DFT results

Within r2SCAN+rVV10, the etch reaction Cu(s) + Hhfac(g) → Cu(hfac)(g) + 0.5 H2(g) of Cu (bulk) (space group Fm-3m) is found to have an overall reaction energy per atom removed of 2.32 eV. Within ωB97M-V//ωB97X-D3(BJ), gaseous Et2S2 (name: diethyl disulfide) is found to have a change in the cation's energy on relaxing from the neutral's geometry of -0.85 eV. Within HSE06, a Zn–C defect pair (ZnSi–CSi) in Si (charge -1, spin 1/2, about Cs symmetry, nucleus: Si with 4 Si at 2.35 to 2.36 Å, 3.88 Å from the atom with the most spin, mean of 2 alike) (remark: the isotropic part lacks core polarization) is found to have a principal ²⁹Si hyperfine value (smallest in size) of -5.85 MHz, a principal ²⁹Si hyperfine value (middle in size) of -6.02 MHz and a principal ²⁹Si hyperfine value (largest in size) of -13.9 MHz. Within B2GP-PLYP-D3(BJ)//ωB97X-D3(BJ), the gas-phase ion-pair formation e⁻ + GeH2Ph → GeHPh⁺ + H⁻ + e⁻ (remark: not checked against measurements) is found to have a thermochemical threshold energy at 0 K of 9.64 eV. An O atom (bonded to 2 In, 1 Ga and 1 Zn; 3.65 Å from the defect) at an O vacancy holding one H (charge +1; as H on metal; the missing O was bonded to 1 Ga and 3 Zn; nearest metals Ga at 1.8 Å, Zn at 1.9 Å, Zn at 2.9 Å, Zn at 3.1 Å and Ga at 3.3 Å) in amorphous InGaZnO₄ generated with a cooling rate of 3 K/ps was studied in r2SCAN (remark: not checked against measurements; a learned potential made the glass; includes a lasting rearrangement of the glass; without the cell's charged background, about 0.2 eV higher per unit of positive charge; with the core hole its sign may differ), where its initial-state O 1s binding-energy shift (relative to its element's mean in the defect-free film) equals -0.13 eV and its initial-state O 1s binding-energy shift (relative to the same atom without the defect) equals 0.11 eV. Within r2SCAN on r2SCAN+rVV10 geometries, a C atom (bonded to 3 H and C; one of 3 alike) of intact adsorbed tBuCOOH on amorphous HfO2 with 6.7 OH per nm² (coverage 0.84 per nm²) (remark: one small patch, and a learned potential made the glass; at best metastable, as a reacted form is lower) is found to have a Bader charge of C (ground state) of -0.02 e, a Bader charge of C (with the core hole, counting its charge) of -1.10 e, an adsorbate's gain of Bader electrons with the core hole (which overstates the charge transfer) of 0.09 and a range of the initial-state C 1s shifts over the like atoms (highest less lowest) of 0.23 eV. Within PBEsol on HSE06 geometries, N on C's site next to interstitial N in 4H-SiC (space group P63mc) (4H polytype, charge +1, spin 1/2, on the quasi-cubic site of C, about Cs symmetry, nucleus: N with 1 C at 1.38 Å and 2 Si at 1.67 to 1.72 Å, part of the defect, 1.38 Å from the atom with the most spin) is found to have an isotropic ¹⁴N hyperfine coupling a of -2.70 MHz, an axial ¹⁴N hyperfine coupling b (A∥ = a + 2b) of 4.25 MHz, a quadrupole coupling eQVzz/h of ¹⁴N of -3.10 MHz and a net spin on the atom (in its Voronoi cell) of 0.075 electrons. Tetrakis(dimethylamido)hafnium adsorbed on a full inhibitor layer of 2,2,6,6-tetramethyl-3,5-heptanedione (enol) (bound by Hthd → C11H19O2* + ½ H2; 1.9 per nm²), less one molecule per cell, on Ru (0001), bare (1.57 nm² supercell) was studied in rev-vdW-DF2//r2SCAN+rVV10 (remark: not checked against measurements), where its molecular adsorption energy (negative if bound) equals -0.92 eV. Within transition-state theory on r2SCAN+rVV10, the reaction Zr-O + H2O → Zr-OH + H-O of one molecule with one Zr-O bond in amorphous ZrO2 (at one 2.05 Å bond picked as typical, with the attacked Zr bonded to 6 O, and the leaving O to 3 Zr at angles of 99° and 125° to the bond) (remark: not checked against measurements; a learned potential made the glass; other bonds change too; the search is unsure in glasses with a metal; includes the molecule's move from another atom, where it may react more easily; the attacked bond doesn't fully break; no tunnelling or back reaction) is found to have a log10 of the rate constant in s⁻¹ (once the molecule is beside the bond, 400 °C) of 6.8 and a log10 of the rate constant in s⁻¹ (once the molecule is beside the bond, 900 °C) of 9.6. Within PBEsol, SiO₂ (space group P3₁21) (α-quartz type, under purely uniaxial tensile stress along [0001]) is found to have a true tensile stress (at 10.6% tensile strain) of 9.60 GPa, a true tensile stress (at 11.2% tensile strain) of 10.4 GPa, a true tensile stress (at 12.5% tensile strain) of 12.2 GPa, a true tensile stress (at 15% tensile strain) of 15.8 GPa, a true tensile stress (at 17.5% tensile strain) of 19.7 GPa and a true tensile stress (at 20% tensile strain) of 24.0 GPa. Rh3Pb2Se2 (space group R-3m) was studied in r2SCAN, where its lattice constant a (hexagonal axes) equals 5.772 Å and its lattice constant c (hexagonal axes) equals 14.605 Å. The reaction Mo(NtBu)2(NMe2)2 → Mo(NtBu)2(NMe2)* + NMe2* (Mo(NtBu)2(NMe2)2 = bis(tert-butylimido)bis(dimethylamido)molybdenum) at a full inhibitor layer of trimethoxy(propyl)silane (bound by Si(nPr)(OMe)3 → SiC5H13O2* + CH3O*; 1.7 per nm²), less one molecule per cell, on pristine TiN(100) (10 Pa gas pressure, 1.78 nm² cell) was studied in transition-state theory on rev-vdW-DF2//r2SCAN+rVV10 (remark: not checked against measurements; from a constrained structure, not a true saddle; with estimated vibrations), where its log10 of the rate constant of the reaction from the adsorbed state in s⁻¹ (250 °C) equals -1.3. the reaction Si3H8* → SiH3SiHSiH3* + H* on Si-terminated C54-TiSi2(111) precovered with 8.8 Si per nm² (1.36 nm² cell) was studied in RPBE//rev-vdW-DF2 (remark: the reactant is unbound in this method, so this means little), where its activation barrier from the adsorbed reactant equals 0.90 eV. Within r2SCAN+rVV10, Hf₀.₅Zr₀.₅O₂, polar orthorhombic phase (Pca21) ((001) film with εxx = εyy = -2% in the film plane, one Hf₁₆Zr₁₆O₆₄ SQS supercell, all polar units switched together via the tetragonal phase) (remark: this method missed its lab check; real films switch at far lower fields) is found to have an intrinsic coercive field from the path's steepest slope (forward) of 16.0 MV/cm and an intrinsic coercive field from the path's steepest slope (backward) of 16.0 MV/cm. F adatom on the Mo(110) surface with an initial F areal density of 3.6 nm⁻² (surface cell area 1.12 nm²) was studied in RPBE//rev-vdW-DF2 (remark: the same calculation in rev-vdW-DF2 missed its lab check on clean surfaces), where its adsorption energy (negative if bound) equals -4.77 eV and its change in adsorption energy from the clean surface (positive if weaker) equals -0.15 eV. Within rev-vdW-DF2, the reaction Ir(EtCp)* + O* → Ir(cyclo[C(CHCH3)CHCHCHCH])* + OH* on Ir(111) (remark: this method missed its lab check) is found to have an activation barrier from the separately adsorbed reactants of 1.20 eV. Within RPBE on r2SCAN geometries, Ti_Ta in a-Ta₅₀C₂₅N₂₅ (avg. over sites) (remark: not checked against measurements; a learned potential made the glass) is found to have a substitution energy (against bulk Ti and bulk Ta) of -0.76 eV. An added Al atom (bonded to 5 O at 1.80 to 1.98 Å; 3.3 Å into the monoclinic HfO2(010) from the electrode's outer plane) at Al on Hf's site (3.3 Å into the monoclinic HfO2(010) from the electrode's outer plane) in a stack of metal-insulator-metal stack of monoclinic (010) HfO₂ with (001) TiN electrodes and an additional oxygen dose of 3.7 × 10¹⁴ atoms/cm² was studied in r2SCAN (remark: one small model of the interface), where its Bader charge of Al (ground state) equals 2.59 e and its gain of electrons on the atom with a core hole (in the bands within about 1 eV of the Fermi level) equals 0.00. gas-phase RuH(PF₃) fragmentation yielding RuH and PF₃ was studied in PBE0-D3(BJ)//ωB97X-D3(BJ) (remark: not checked against measurements), where its bond dissociation energy at 0 K equals 2.04 eV. Within r2SCAN+rVV10, Gd,F-codoped polar orthorhombic Hf₀.₅Zr₀.₅O₂ (Pca2₁) with Gd on 6.25% of cation sites and F on 3.12% of anion sites (stress-free boundary conditions, one quasirandom Hf₁₅Zr₁₅Gd₂O₆₂F₂ simulation cell, whole-cell polarization switching that swaps polar and spacer layers) is found to have a mean travel of the anions relative to the cations of 0.563 Å and an effective charge of an anion over its travel of -1.92 e. Within rev-vdW-DF2//r2SCAN+rVV10, the etch step *Au + *Cl → AuCl(g) (the Au is an adatom, and takes Cl from the terrace) on Au(111) + 0.9 Cl nm⁻² (terrace) (1.16 nm² surface cell) (remark: not checked against measurements; a higher saddle may lie on the way) is found to have an activation barrier of 0.03 eV, a reverse barrier (from the adsorbed products) of 0.24 eV and an overall barrier (largest rise from any state to a later one, desorption included) of 2.25 eV. An unsupported (100) film with a thickness of 0.41 nm, made of Ag (space group Fm-3m) (2 ML thick) was studied in PBEsol on rescaled r2SCAN geometries, where its density of states at the Fermi level equals 0.316 states/(eV atom). Within r2SCAN, substitutional Cl on Co sites at the CoSi(001)/TiN(111) interface (B20 CoSi, Ti-terminated TiN) (substitution at the most open Co site, coverage one solute per 1.15 nm², 6 and 15 surface cells matched, relative rotation 0°, TiN strained 1.5% and -2.4%) (remark: not checked against measurements; an idealized interface, with no sites tried inside the TiN; the host has moments that may be an artifact; the interface was relaxed in a higher electronic state; the solute relaxes over 1 Å off that site) is found to have a segregation energy from a substitutional site in bulk CoSi (negative if bound) of -3.51 eV. The reaction O-H* + Ru(EtCp)(dmpd) → O-Ru(EtCp)* + Hdmpd (Ru(EtCp)(dmpd) = (2,4-dimethylpentadienyl)(ethylcyclopentadienyl)ruthenium) on OH-terminated amorphous TiO₂ (4.1 OH nm⁻²) (10 Pa gas pressure, 1.46 nm² cell) was studied in transition-state theory on r2SCAN+rVV10 (remark: this method missed its lab check on sticking probabilities; a lower path may exist; one patch of a glass that a learned potential made), where its Arrhenius activation energy of the reaction from the adsorbed state (250 °C) equals 0.80 eV, its log10 of the prefactor of the reaction from the adsorbed state in s⁻¹ (250 °C) equals 11.8, its log10 of the rate constant of the reaction from the adsorbed state in s⁻¹ (250 °C) equals 4.1, its log10 of the reverse rate constant in s⁻¹ (250 °C) equals 6.6 and its log10 of the forward rate per site in s⁻¹, ignoring the reverse reaction (250 °C) equals 2.7.